First-principles data

GGA-PBEsol gives PdMg3(111) surface (space group Pm-3m) (t_film = 7.2 Å) a surface energy σ of 0.92 J/m^2. GGA-PBE predicts that a thin (110)-oriented layer of aluminum arsenide (about 12 Å thick, with phosphorus in place of the outermost arsenic) has a ⟨d_NN⟩ of 2.419 Å, a geometric thickness (center to center of the outermost atoms) of 10.27 Å and a nearest-neighbour separation between a substitutional atom and the host film of 2.370 Å. vdW-DF-C09 predicts that potassium hydride(110) surface (space group Fm-3m) (t_film = 7.9 Å) has an electron affinity of 0.35 eV. PBE+D3(BJ) gives the (11-20) surface of RbLuSe2 (space group R-3m) (4.2 Å film) an E_vac − E_VBM of 4.97 eV. PBE+D3 predicts that Bi4Sb4S6Te5Se (space group Pm) has an E_mix (ref. Bi2Sb2S3Se3 and Bi2Sb2S3Te3, both Cm) of 6.171 meV/atom. PET-OMat-S (machine-learned potential) predicts that substitutional Cu on the Mg site (site 7 of 7) in Mg14ZnGa (space group Amm2) (substitution level 1/28) has a substitution energy E_sub of 0.12 eV. PBE0 predicts that Gd4O4SeS (space group P2/m) has a net magnetization of 2.80 μ_B/atom. revTPSS gives In2AlP3 (space group P-3m1) a D(E) averaged from about 0.4 eV below to about 0.4 eV above E_F of 0.409 states/eV per atom. r²SCAN+rVV10 predicts that a 2D form of SnBiSbTe4 (space group R-3m) (layer number N = 1) has a formation enthalpy of -0.18 eV atom⁻¹. r²SCAN gives zirconium monochloride (space group R-3m) (remark: doubtful) a D(E) averaged from about 0.2 eV below to about 0.2 eV above E_F of 0.212 states/eV per atom. CHGNet 0.3.0 (machine-learned potential) gives the (110) surface of IrCoAl2 (space group P4/mmm) (8.3 Å film) a surface energy σ of 1.12 J/m^2. PET-OMAD-S (machine-learned potential) gives TaNbCN (space group Cm) a formation enthalpy of -0.86 eV atom⁻¹.